[DFT (r2SCAN)] calcium pyroantimonate [P21]: total magnetic moment per atom = 0.0 μB/atom
[DFT (r2SCAN)] scandium magnesium silicide (Sc3MgSi) [Amm2] (remark: the magnetic order is undecided): total magnetic moment per atom = 0.4 μB/atom
[r2SCAN+U+rVV10] tin vanadium oxide (Sn3VO5) [C2/m] (remark: the magnetic order is undecided): total magnetic moment per atom = 0.0 μB/atom
[r2SCAN+U+rVV10] CoSnF4 [P21/c]: total magnetic moment per atom = 0.0 μB/atom
[DFT (r2SCAN)] calcium niobium oxide (Ca3NbO5) [Cmc21]: total magnetic moment per atom = 0.1 μB/atom
[DFT (r2SCAN)] Ni2Mo3O8 [P63mc]: total magnetic moment per atom = 0.3 μB/atom
[r2SCAN+U] CuMgSiO4 [P42/m]: total magnetic moment per atom = 0.1 μB/atom
[DFT (r2SCAN)] scandium indium nitride (Sc3InN4) [Amm2]: total magnetic moment per atom = 0.0 μB/atom
[r2SCAN+U] magnesium titanium oxide (Mg2TiO3) [P-3m1]: total magnetic moment per atom = 0.0 μB/atom
[r2SCAN+rVV10] scandium iridium sulfide (ScIrS3) [P-1]: total magnetic moment per atom = 0.0 μB/atom
[DFT (r2SCAN)] magnesium ruthenium oxide (MgRu2O5) [Pmn21]: total magnetic moment per atom = 0.0 μB/atom
[DFT (r2SCAN)] intermetallic NiZn2Al [Cmcm]: total magnetic moment per atom = 0.0 μB/atom
[r2SCAN+U] SrZnNiO3 [C2/m] (remark: the magnetic order is undecided): total magnetic moment per atom = 0.3 μB/atom
[r2SCAN+rVV10] strontium yttrium oxide (SrYO2) [Pca21]: total magnetic moment per atom = 0.0 μB/atom
[DFT (r2SCAN)] Ba2PtSiO6 [P41]: total magnetic moment per atom = 0.0 μB/atom
[r2SCAN+U] Mn2AlO2F3 [P21]: total magnetic moment per atom = 0.0 μB/atom
[DFT (r2SCAN)] NaAgSiF6 [P21/c]: total magnetic moment per atom = 0.0 μB/atom
[DFT (r2SCAN)] intermetallic SrCoPd [Pnma]: total magnetic moment per atom = 0.0 μB/atom
[DFT (r2SCAN)] manganese iridium boride (Mn3Ir9B4) [R3m] (remark: the magnetic order is undecided): total magnetic moment per atom = 0.3 μB/atom
[DFT (r2SCAN)] beryllium tungsten nitride (BeW2N4) [R3m]: total magnetic moment per atom = 0.0 μB/atom
[DFT (r2SCAN)] molybdenum gallium silicide (MoGa2Si) [P21/c]: total magnetic moment per atom = 0.0 μB/atom
[DFT (r2SCAN)] FeAuSi2 [P21]: total magnetic moment per atom = 0.0 μB/atom
[DFT (r2SCAN)] SrCuSb2O5 [R-3]: total magnetic moment per atom = 0.0 μB/atom
[r2SCAN+rVV10] Al2O2(CO3) [Pca21]: total magnetic moment per atom = 0.0 μB/atom
[DFT (r2SCAN)] BaAuGaSe3 [P4cc]: total magnetic moment per atom = 0.0 μB/atom
[r2SCAN+rVV10] Pt2Ga2Te5 [C2/m]: total magnetic moment per atom = 0.0 μB/atom
[DFT (r2SCAN)] sodium calcium manganese telluride (NaCa6Mn7Te14) [R-3] (remark: the magnetic order is undecided): total magnetic moment per atom = 1.2 μB/atom
[DFT (r2SCAN)] thallium calcium oxide (Tl4Ca3O9) [Cm]: total magnetic moment per atom = 0.0 μB/atom
[DFT (r2SCAN)] calcium gold oxide (Ca2Au2O3) [Pmm2] (remark: the magnetic order is undecided): total magnetic moment per atom = 0.0 μB/atom
[r2SCAN+rVV10] Mn2Zn3Sb4 [Cmce]: total magnetic moment per atom = 0.0 μB/atom
[DFT (r2SCAN)] copper molybdenum oxide (Cu2MoO3) [Pm]: total magnetic moment per atom = 0.0 μB/atom
[DFT (r2SCAN)] LaCo2Ni3 [Pmma]: total magnetic moment per atom = 0.7 μB/atom